First-principles data

Within transition-state theory on optB88-vdW//r²SCAN+rVV10 (no better than guessing on published processes), the initial uptake of Mo(C6H6)2 after the inhibitor bis(dimethylamino)dimethylsilane (100 Pa; a layer with a one-molecule gap in each cell wherever it stays) on bare TiN(100) versus amorphous Al2O3 with 7.2 OH per nm² (precursor at 10 Pa) (remark: r2SCAN+rVV10 missed its lab check on sticking probabilities; first steps on ideal surfaces, not a film's selectivity; one patch of a glass that a learned potential made; the limits are for a further step that takes 1 s or no time; the slab has a lower form; this approach missed its lab check on selectivity; uptake on TiN(100) is rough) is found to have a lower limit of log10 of the uptake rate on TiN(100) over that on Al2O3 (150 °C) of -10.4 and a upper limit of log10 of the uptake rate on TiN(100) over that on Al2O3 (150 °C) of 9.2.